{"formula": "As1 Ga1 In1 N1", "sg": "R3m", "case": "(11-20) surface plane, 5.6 Å film", "xc": "DFT-r2SCAN", "γ_surf [J/m2]": 0.49}
{"formula": "Al1 Co2 Ni1", "sg": "I-4m2", "case": "(100) surface plane, 5.4 Å film", "xc": "DFT (LDA)", "γ_surf [J/m2]": 2.80}
{"formula": "Co2 Nb1 Sb2 Sc1", "sg": "Pmn2_1", "case": "(010) surface plane, 8.4 Å film", "xc": "DFT-r2SCAN", "γ_surf [J/m2]": 2.01}
{"formula": "Ru2 Si2 Sm1", "sg": "I4/mmm", "case": "(100) surface plane, 4.2 Å film", "xc": "MACE-MPA-0 (machine-learned potential)", "γ_surf [J/m2]": 1.77}
{"formula": "SrNiCuSi", "sg": "P-6m2", "case": "(11-20) surface, 6.1 Å film", "xc": "DFT-PBEsol", "γ_surf [J/m2]": 1.30}
{"formula": "C4 Si1 Ta2 Ti1", "sg": "P3m1", "case": "(11-20) surface plane, 6.5 Å film", "xc": "DFT-HSE06", "remark": "doubtful: it includes the strain energy of another functional's geometry", "γ_surf [J/m2]": 2.06}
{"formula": "Rh2O3(II)-type Ga2O3", "case": "(010) surface plane, 7.5 Å film", "xc": "DFT (LDA)", "remark": "doubtful: it includes the strain energy of another functional's geometry", "γ_surf [J/m2]": 1.85}
{"formula": "Fr1 K2 Nb1 O4", "sg": "I-42m", "case": "(100) surface plane, 13.0 Å film", "xc": "DFT-HSE06", "γ_surf [J/m2]": 0.31}
{"formula": "Mg1 P1 Pd3", "sg": "P2_1/m", "case": "(010) surface plane, 7.8 Å film", "xc": "HSE12s", "remark": "doubtful: it includes the strain energy of another functional's geometry", "γ_surf [J/m2]": 1.05}
{"formula": "TiFe2Rh", "sg": "F-43m", "case": "(110) surface, 8.3 Å film", "xc": "vdW-DF", "remark": "doubtful: it includes the strain energy of another functional's geometry", "γ_surf [J/m2]": 2.07}
{"formula": "HfTiNbN3", "sg": "P3m1", "case": "(11-20) surface, 4.6 Å film", "xc": "DFT-HSE06", "remark": "doubtful: it includes the strain energy of another functional's geometry", "γ_surf [J/m2]": 2.74}
{"formula": "Mg1 Ru2 V1", "sg": "P4/mmm", "case": "(110) surface plane, 8.4 Å film", "xc": "optB88-vdW", "remark": "doubtful: it includes the strain energy of another functional's geometry", "γ_surf [J/m2]": 2.42}
{"formula": "MgPt2Ga", "sg": "P63/mmc", "case": "(11-20) surface, 10.6 Å film", "xc": "DFT-r2SCAN", "γ_surf [J/m2]": 1.34}
{"formula": "In2 Te1", "sg": "C2/m", "case": "(001) surface plane, 6.2 Å film", "xc": "DFT-PBEsol", "γ_surf [J/m2]": 0.18}
{"formula": "K3 Nb1 Se2 Te2", "sg": "Fmm2", "case": "(110) surface plane, 12.1 Å film", "xc": "HISS", "remark": "doubtful: it includes the strain energy of another functional's geometry", "γ_surf [J/m2]": 0.18}
{"formula": "Al1 N1 V2", "sg": "R-3m", "case": "(11-20) surface plane, 5.7 Å film", "xc": "DFT-PBEsol", "γ_surf [J/m2]": 2.44}
{"formula": "Cr1 Nb1", "sg": "Pm-3m", "case": "(110) surface plane, 10.8 Å film", "xc": "WC", "remark": "doubtful: it includes the strain energy of another functional's geometry", "γ_surf [J/m2]": 2.81}
{"formula": "HfWSi", "sg": "Pnma", "case": "(100) surface, 13.8 Å film", "xc": "DFT-PBEsol", "γ_surf [J/m2]": 3.39}
{"formula": "CaBi2O4", "sg": "Fdd2", "case": "(010) surface, 8.9 Å film", "xc": "DFT (LDA)", "γ_surf [J/m2]": 0.64}
{"formula": "Cu1 Pd3", "sg": "Pm-3m", "case": "(111) surface plane, 11.0 Å film", "xc": "DFT-HSE06", "remark": "doubtful: it includes the strain energy of another functional's geometry", "γ_surf [J/m2]": 1.32}
{"formula": "SrCa2Zn2Si2", "sg": "R-3m", "case": "(11-20) surface, 8.3 Å film", "xc": "DFT-HSE06", "remark": "doubtful: it includes the strain energy of another functional's geometry", "γ_surf [J/m2]": 0.91}
{"formula": "Au6 In3 Sb2", "sg": "P2_1/c", "case": "(001) surface plane, 9.8 Å film", "xc": "rev-vdW-DF2", "remark": "doubtful: it includes the strain energy of another functional's geometry", "γ_surf [J/m2]": 0.48}
{"formula": "C1 Hf2 N2 V1", "sg": "P3m1", "case": "(11-20) surface plane, 7.9 Å film", "xc": "DFT-r2SCAN", "γ_surf [J/m2]": 2.95}
{"formula": "Se1 Sr3 Te2", "sg": "Immm", "case": "(001) surface plane, 13.8 Å film", "xc": "SevenNet-l3i5 (machine-learned potential)", "γ_surf [J/m2]": 0.49}
{"formula": "ZnCN2", "sg": "I-42d", "case": "(110) surface, 15.5 Å film", "xc": "DFT-r2SCAN", "γ_surf [J/m2]": 0.42}
{"formula": "La6 Rh1 Sn2", "sg": "P-62m", "case": "(10-10) surface plane, 7.3 Å film", "xc": "DFT-PBEsol", "γ_surf [J/m2]": 1.00}
{"formula": "Al4 As1 In1 Sb4", "sg": "R3m", "case": "(11-20) surface plane, 4.3 Å film", "xc": "HISS", "remark": "doubtful: it includes the strain energy of another functional's geometry", "γ_surf [J/m2]": 0.50}
{"formula": "LiLuF4", "sg": "I41/a", "case": "(101) surface, 9.2 Å film", "xc": "HISS+SOC", "remark": "doubtful: it includes the strain energy of another functional's geometry", "γ_surf [J/m2]": 1.08}
{"formula": "Hf4 Mo1 Pd1", "sg": "P4/mmm", "case": "(110) surface plane, 4.7 Å film", "xc": "DFT-PBEsol", "γ_surf [J/m2]": 1.94}
{"formula": "Bi2 Sb1 Te1", "sg": "R-3m", "case": "(10-10) surface plane, 4.0 Å film", "xc": "MACE-MPA-0 (machine-learned potential)", "γ_surf [J/m2]": 0.33}
{"formula": "Ag1 Ba1 Si1", "sg": "Immm", "case": "(100) surface plane, 4.5 Å film", "xc": "DFT-HSE06", "remark": "doubtful: it includes the strain energy of another functional's geometry", "γ_surf [J/m2]": 0.65}
{"formula": "Mg2 Sr3", "sg": "P4/mmm", "case": "(110) surface plane, 11.8 Å film", "xc": "PET-OMAD-S (machine-learned potential)", "γ_surf [J/m2]": 0.37}